{"formula": "Be2Zn3S5", "sg": "R3m", "xc": "GGA-PBEsol", "formation energy [eV per atom]": -0.88}
{"formula": "Fe2Co2Pt5Au3", "sg": "Cm", "xc": "PET-OMat-S (machine-learned potential)", "formation energy [eV per atom]": -0.04}
{"formula": "MoCo2", "sg": "I4_1/amd", "xc": "PET-OMat-S (machine-learned potential)", "formation energy [eV per atom]": 0.05}
{"formula": "ordered MnP0.25As0.75", "sg": "Pm", "xc": "HSE", "remark": "doubtful: it includes the strain energy of another functional's geometry", "formation energy [eV per atom]": 0.05}
{"formula": "NbMo2S4Se2", "sg": "P3m1", "xc": "HSE06+D3(BJ)", "remark": "doubtful: it includes the strain energy of another functional's geometry", "formation energy [eV per atom]": -0.95}
{"formula": "Ti2RhAl5", "sg": "C2/m", "xc": "RPA@r2SCAN", "formation energy [eV per atom]": -0.40}
{"formula": "Pb4HgS3Se2", "sg": "I4mm", "xc": "PET-OMat-S (machine-learned potential)", "formation energy [eV per atom]": -0.44}
{"formula": "barium orthostannate", "sg": "Fddd", "xc": "HSE", "remark": "doubtful: it includes the strain energy of another functional's geometry", "formation energy [eV per atom]": -2.36}